| crystal | space group | case | theory | remark | highest phonon wavenumber at q = 0 (without LO–TO splitting) [cm⁻¹] |
|---|---|---|---|---|---|
| W2ZrTa3 | P4/mmm, #123 | on the lattice of Ta3NbW2 | PET-OMat-S (machine-learned potential) | without LO-TO splitting | 195 |
| AlGa4Sb5 | Imm2, #44 | - | PET-OMAD-S (machine-learned potential) | without LO-TO splitting | 314 |
| WAl5 | R32 | - | SOGGA | without LO-TO splitting | 413 |
| TiSnGe2Te2 | P4mm, #99 | +2.4% uniaxial strain along [001], other dimensions held | LDA | without LO-TO splitting | 206 |
| Ti2ZnPb | P4/mmm | on the lattice of Ti2ZnGa | PET-MAD-S 1.6 (machine-learned potential) | without LO-TO splitting | 346 |
| LiSrAs | P-6m2 | on the lattice of LiBaAs | PBEsol | without LO-TO splitting | 359 |
| SrZnGa4 | P6/mmm | - | HSE06 | without LO-TO splitting | 181 |
| Ga2In2N3Sb | R3m, #160 | - | r²SCAN | without LO-TO splitting | 620 |
| Pb2SSe | I-42d, #122 | - | PBEsol | without LO-TO splitting | 189 |
| Cu2PtAl3 | Cmmm | - | r²SCAN | without LO-TO splitting | 354 |
| SnPtTe3S | P3m1, #156 | - | rVV10 | without LO-TO splitting | 208 |
| BiAuSr2O6 | C2/m, #12 | +1.6% biaxial strain in the (010) plane | PBEsol | without LO-TO splitting | 655 |
| D022 Ni3Mo | I4/mmm, #139 | - | EAM (force field) | without LO-TO splitting | 292 |
| Cu2BeGeTe4 | I-42m, #121 | on the lattice of BeCu2SiTe4 | PET-OMAD-S (machine-learned potential) | without LO-TO splitting | 485 |
| H-phase AlTi2N | - | -1% uniaxial strain along [1-100] | r²SCAN | without LO-TO splitting | 613 |
| Tl2Al2SSe3 | P3m1, #156 | - | r²SCAN | without LO-TO splitting | 392 |